Calculated properties

compound & case & method & remark & result \\
\hline
Ru(tmm)(CO)* → Ru(CO)* + tmm* on the Ru(10-15) surface & tmm: trimethylenemethane & r2SCAN+rVV10//rev-vdW-DF2 & this method puts whole depositions too far uphill & reaction energy at infinite separation of the adsorbed species 0.02 eV \\
clean Ir(111) slab & etch step XeF2(g) → F (on 1 Ir) + XeF (on 1 Ir) (XeF2 breaking its Xe-F bond), 1.02 nm² cell & r2SCAN+rVV10 & not checked against measurements & reaction energy referenced to the separated reactants -1.87 eV \\
the reaction MoCp(CO)2(NO)* → Mo(cyclo[CCHCHCHCH])(CO)2(NO)* + H* on Mo(321) & - & r2SCAN+rVV10//rev-vdW-DF2 & this method puts whole depositions too far uphill & reaction energy at infinite separation of the adsorbed species -0.69 eV \\
reaction Si2* → 2 Si* on Si-terminated tetragonal WSi2(112) & - & RPBE//rev-vdW-DF2 & not checked against measurements; the surface itself rearranges & reaction energy at infinite separation of the adsorbed species 0.16 eV \\
otherwise clean Ge(001)-(2×1) surface & reaction BH* → B* + H* (decomposition of an adsorbed fragment; the group's H moves to a surface Ge atom that is two bonds from its site) bridging the two atoms of one dimer (Ge and Ge), 2.56 nm² cell & rev-vdW-DF2//r2SCAN+rVV10 & not checked against measurements & energy of the products relative to the reactants 0.28 eV \\
amorphous SiO2 with 4.1 OH per nm² & reaction C6H15OSi* + H* → C6H16OSi at a full inhibitor layer of butyl(dimethylamino)dimethylsilane (bound by SiMe2(nBu)(NMe2) + H* → SiC6H15* + C2H7N; 2.1 per nm²), 1.45 nm² cell & optB88-vdW//r2SCAN+rVV10 & r2SCAN+rVV10 missed its lab check on layers' densities and losses; one patch of a glass that a learned potential made; the slab has a lower form & reaction energy to the adsorbed products 1.90 eV; energy change of reaction, with the gaseous product released from the surface 3.21 eV; desorption energy of the gaseous by-product 1.31 eV \\
TiI(ads) + H(ads) → Ti(ads) + HI(ads) on Al-terminated Al₃Ti(110) & - & rev-vdW-DF2 & this method puts whole depositions too far uphill & reaction energy at infinite separation of the adsorbed species 2.19 eV \\
bond scission of adsorbed CH₃C(CH₂)NC that gives CH₃C(CH)NC* and H* on nickel (111) & - & optB88-vdW//rev-vdW-DF2 & not checked against measurements & reaction energy at infinite separation of the adsorbed species -0.04 eV \\
a-Al₂O₃ with a surface OH coverage of 7.2 per nm² & reaction O-H* + ZnEt2 → O-ZnEt* + C2H6 (ZnEt2 = diethylzinc), 1.11 nm² cell & rev-vdW-DF2//r2SCAN+rVV10 & not checked against measurements; one patch of a glass that a learned potential made; the slab has a lower form & ΔE, separated reactants → adsorbed products -1.99 eV; ΔEr for non-interacting reactants going to non-interacting products -1.79 eV; desorption energy of the gaseous by-product 0.20 eV \\
elementary step SiH₃SiH₂SiH₂* → SiH₂SiH₂* + SiH₃* over the Si termination of hexagonal MoSi₂(10-11) & - & RPBE//rev-vdW-DF2 & not checked against measurements; a bond is so stretched that an adsorbate may be little more than its pieces & reaction energy at infinite separation of the adsorbed species -0.68 eV \\
amorphous Si₃N₄ surface with 4.3 NH₂ nm⁻² and 4.3 NH nm⁻² & reaction [C2H2N3]* + Ru(tmm)(CO)3 → [C2H2N3]Ru(tmm)(CO)2* + CO (Ru(tmm)(CO)3 = tricarbonyl(trimethylenemethane)ruthenium) at a full inhibitor layer of 1,2,4-triazole (bound by triazole + NH2* → C2H2N3* + NH3; 3.4 per nm²), less one molecule per cell,, 1.16 nm² cell & r2SCAN+rVV10 & not checked against measurements; its edge-sharing tetrahedra may be unusually reactive; one patch of a glass that a learned potential made; the slab has a lower form & ΔE, separated reactants → adsorbed products 0.21 eV \\
PH₂(a) → PH(a) + H(a) on the Si-terminated (111) face of NiSi₂ & - & RPBE//rev-vdW-DF2 & not checked against measurements & reaction energy at infinite separation of the adsorbed species -0.08 eV \\